r²SCAN+rVV10 predicts that hexagonal MoSeS (molybdenum sulfide selenide) (space group P-6m2, No. 187) has a vibrational free energy at 50 K of 46 meV/atom, a vibrational free energy at 100 K of 44 meV/atom, a vibrational free energy at 200 K of 32 meV/atom, a vibrational free energy at 298 K of 11 meV/atom, a vibrational free energy at 600 K of -94 meV/atom and a vibrational free energy at 1000 K of -292 meV/atom.